Calculated properties

* hexagonal Rh9La2B6 (space group No. 191): DFT-r2SCAN magnetic moment per atom 0.00 Bohr magnetons per atom
* V5C2H4 (space group I4/mmm): DFT-PBE theoretical density 5.31 g/cm^3, E_coh per atom 5.03 eV/atom, Fermi-level density of states 0.44 per eV per atom
* tetragonal PtK2At6 (space group No. 139): r2SCAN+rVV10 formation energy from the elements -0.68 eV/atom
* triclinic Hg3Na2F12 (space group No. 2): DFT-r2SCAN (remark: the magnetic order is undecided) largest local moment 0.32 Bohr magnetons, μ0M 0.00 T, energy by which FM order is favored over the best competing order 0.0 meV per magnetic atom
* monoclinic magnesium metavanadate (space group No. 15): DFT-PBEsol theoretical electronic band gap 2.90 eV
* cubic CdAu2Ti (space group No. 225): DFT-r2SCAN magnetic moment per atom 0.00 Bohr magnetons per atom
* tetragonal MnZr2Ge2 (space group No. 127): DFT-r2SCAN theoretical electronic band gap 0.00 eV
* monoclinic AuFeCs3O4 (space group No. 15): DFT-r2SCAN magnetic moment per atom 0.00 Bohr magnetons per atom
* O3-NaScO2 (space group R-3m): DFT-HSE06 theoretical electronic band gap 5.83 eV
* Dion–Jacobson rubidium calcium tantalate: DFT-PBE theoretical density 6.08 g/cm^3, decomposition energy (negative if stable) 26 meV per atom, E_coh per atom 6.64 eV/atom
* cubic CoFeP (space group No. 216): DFT-r2SCAN magnetic moment per atom 0.00 Bohr magnetons per atom
* half-Heusler LiCaAs (space group F-43m): DFT-HSE06 theoretical electronic band gap 2.42 eV
* monoclinic beryllium dihydroxide (space group No. 5): r2SCAN+rVV10 theoretical direct gap Eg^dir 5.85 eV
* triclinic Mo2SeI2 (space group No. 1): DFT-r2SCAN formation energy from the elements -0.50 eV/atom
* monoclinic RhGeS (space group No. 14): DFT-PBE theoretical density 6.83 g/cm^3, decomposition energy (negative if stable) -7 meV per atom, E_coh per atom 4.72 eV/atom
* rhombohedral SrHgC2O6 (space group No. 148): DFT-r2SCAN magnetic moment per atom 0.00 Bohr magnetons per atom